Calculated properties

formula, space group, case, method, lowest zone-center optical phonon frequency (negative if imaginary) [cm-1]
Li4BaN2, #141, -, PET-OMAD-S (machine-learned potential), 56.99
YScAsTe, #160, -, HSE06 hybrid DFT, 114.8
AgSnP, #160, -, PET-OMat-S+D3(BJ) (machine-learned potential), 49.02
Zr2Si2TeSe, #99, +2% biaxial strain in the (110) plane, HSE06 hybrid DFT, 81.54